glassy InGaZnO4, Ga atom (bonded to 4 O at 1.84 to 1.87 Å) (the 3rd highest in coupling of 3 such), pristine structure from quench run 8
functional: r²SCAN with semicore states
remark: such values missed their lab check; a learned potential made the glass
⁷¹Ga quadrupolar coupling constant C_Q: -10.3 MHz